Simulation summary

When the aqueous [Ba(C4H5O6)(H2O)8]⁺ ion (tricapped trigonal prismatic, singlet, ligand bound by 1 carboxyl O, protonated at alcohol O ×2 and carboxyl O; ligand, in any protonation state: L-tartrate) is calculated with ωB97M-V/SMD//B3LYP-D4 with no outer waters, the Ba–O(carboxy) WBI is 0.05, the lowest Ba–OH2 Wiberg bond index is 0.03 and the max. WBI(Ba–OH2) is 0.04.